formula	theory	shortest distance to an Au atom at the most stable adsorption site [Å]	adatom z coordinate at its ground-state site, with the clean surface's topmost atom at z = 0 [Å]	Bader partial charge at the energetically preferred site [e]	magnitude of the adatom's Hirshfeld magnetic moment (spin only) at the lowest-energy site [μ_B]	relative energy of the hcp site with respect to the fcc site [eV]
isolated Al adatom on strained Au(111) (in-plane εxx = εyy = −1.5%)	r2SCAN+rVV10	2.49	1.85	1.26	0.00	0.046